Calculations on LiMg2ReO6 (R3) (window: 700 1400) with r2SCAN meta-GGA yield a position of the strongest Raman peak between 700 and 1400 cm⁻¹ of 852 1/cm, a Raman efficiency of the most intense line between 700 and 1400 cm⁻¹ of 982.8 10⁻⁹ per cm and steradian, a total Raman scattering efficiency in the 700–1400 cm⁻¹ range (excluding LO modes) of 982.8 10⁻⁹ per cm and steradian, a Raman area ratio A_peak/A_total (strongest peak within 700–1400 cm⁻¹ over full spectrum) of 48 % and a highest Γ-point phonon frequency without LO–TO splitting of 852 1/cm.

Calculations on RbK(IO3)2 (R3) with r2SCAN meta-GGA (remark: with a line 99% as strong at 753 cm⁻¹) yield a position of the strongest Raman peak between 700 and 1400 cm⁻¹ of 720 1/cm.

Calculations on Tl2SeO4 (Pnma) (window: 700 1400) with r²SCAN+rVV10 yield a position of the strongest Raman peak between 700 and 1400 cm⁻¹ of 812 1/cm, a Raman efficiency of the most intense line between 700 and 1400 cm⁻¹ of 452.3 10⁻⁹ per cm and steradian, a total Raman scattering efficiency in the 700–1400 cm⁻¹ range (excluding LO modes) of 988.7 10⁻⁹ per cm and steradian, a Raman area ratio A_peak/A_total (strongest peak within 700–1400 cm⁻¹ over full spectrum) of 32 % and a highest Γ-point phonon frequency without LO–TO splitting of 855 1/cm.